First-principles data

[PBEsol] Cd3HgS6Zn2 (space group P3m1, trigonal), nitrogen replacing sulfur (N_S) (site 5 of 6), on 1 of 18 sublattice sites (remark: doubtful): net spin magnetisation per cell = 0.287 μ_B, maximum site-projected spin moment = 0.034 μ_B
[PBEsol] Cd6SSe4Te (space group C2, monoclinic): me* = 0.05 m_e
[BEEF-vdW] N2VZr2 (space group C2/m, monoclinic) (remark: doubtful: it includes the strain energy of another functional's geometry): heat of formation = -1.31 eV per atom
[PBEsol] Ba4BiI5 (space group Immm, orthorhombic), neutral vacancy on the barium sublattice (V_Ba) (7-fold site), 30-atom simulation cell, with respect to the elemental phases: E_f = 4.23 eV
[rev-vdW-DF2] In6Ga2Te3Se3S2 (space group Cm): heat of formation = -0.42 eV per atom
[PET-MAD-S 1.6 (machine-learned potential)] N6TiY5 (space group C2/m, monoclinic), (010) surface, 10.1-Å-thick slab: surface energy γ = 1.84 J m⁻²
[WC] TaV2 Laves phase (space group Fd-3m, cubic): electronic density of states near the Fermi level (within about 0.4 eV) = 1.293 states/eV per atom
[HSE06+D3] Ga2In2Se3Te (space group Pm, monoclinic), 2D slab, number of layers: 1: calculated minimum vertical band gap = 2.310 eV
[vdW-DF] Br2CsF12Rb (space group R-3m, rhombohedral) (remark: doubtful: it includes the strain energy of another functional's geometry): heat of formation = -1.60 eV per atom
[MACE-MPA-0 (machine-learned potential)] Cr2GeSe6V (space group R3, rhombohedral): elastic stiffness coefficient c44 = 31.10 GPa, polycrystalline Poisson's ratio ν (Hill average) = 0.295, speed of sound (longitudinal, polycrystalline) = 4.089 km/s, aggregate shear-wave velocity VS = 2.205 km/s, elastic-constant Debye temperature TD = 265.3 K
[r2SCAN] Ge2WZr2 (space group P4/mbm, tetragonal), (100) surface, 10.2-Å-thick slab: surface energy γ = 2.37 J m⁻²
[PBEsol] Ga2MgNi2Y (space group P-3m1, trigonal), (10-10) surface, 10.8-Å-thick slab: surface energy γ = 1.87 J m⁻²